Computed values

Zr3In2N2 (P63/mmc)
functional: r2SCAN
formation energy per atom: -1.2 eV atom⁻¹